Computed values

As measured, GaAs0.5Sb0.5 (alloy, F-43m) has a band gap of 0.81 eV. According to HSE06, Ga2SbAs (space group Pmn21) has a calculated band gap of 0.55 eV.

According to r²SCAN, clausthalite (PbSe) has a magnetic moment of 0.00 μB per atom.

According to r²SCAN, the (11-24) surface plane of BaBeSi (barium beryllium silicide) (space group P63/mmc) has a work function of 2.79 eV.

According to r²SCAN+U, HoCuO3 (holmium copper oxide) (space group P63cm) (remark: 4f moments left out) has a magnetic moment of 0.00 μB per atom.